Simulation summary

HSE gives the point defect F<sub>O</sub> in tungstia (P2<sub>1</sub>/c, monoclinic) (occupying 4e with 2 W neighbours at an average 1.91 Å) a distance from the F atom to its nearest neighbour, W (charge +1) of 2.04 Å, a displacement of the F atom from the lattice site (charge +1) of 0.06 Å, a distance from the F atom to its nearest neighbour, W (charge 0) of 2.04 Å and a displacement of the F atom from the lattice site (charge 0) of 0.07 Å.